Simulation summary

[TASK] Nb3TeI7 (space group No. 156) (remark: doubtful): directionally averaged hole effective mass (harmonic mean) = 2.111 mₑ
[mBJ] Ruddlesden-Popper Sr2TiO4 (space group I4/mmm), +1% biaxial strain in the (001) plane: directionally averaged hole effective mass (harmonic mean) = 1.849 mₑ
[TM] Cu4Al2InBS8 (space group No. 5), -1% isotropic strain within the (001) plane: directionally averaged hole effective mass (harmonic mean) = 0.906 mₑ
[PBEsol] LaTlSe2 (space group No. 166): directionally averaged hole effective mass (harmonic mean) = 0.314 mₑ, polycrystalline shear modulus in the Voigt-Reuss-Hill approximation = 20.98 GPa, aggregate Young's modulus Y (VRH) = 53.67 GPa, C11 = 70.43 GPa, C12 = 23.26 GPa
[SCAN] Kr (space group No. 225), +3% isotropic strain within the (111) plane: directionally averaged hole effective mass (harmonic mean) = 2.897 mₑ
[r2SCAN] SrTi3O7 (space group No. 11), +2% strain applied along the [100] axis: directionally averaged hole effective mass (harmonic mean) = 2.404 mₑ, total energy per atom referenced to zero strain = 2.111 meV per atom, applied uniaxial stress (σ > 0 for tension) = 2.930 GPa
[SOGGA] Sr2MgBr6 (space group No. 12): directionally averaged hole effective mass (harmonic mean) = 1.393 mₑ
[PBEsol] KSiO2H (space group No. 63) (remark: doubtful): directionally averaged hole effective mass (harmonic mean) = 4.274 mₑ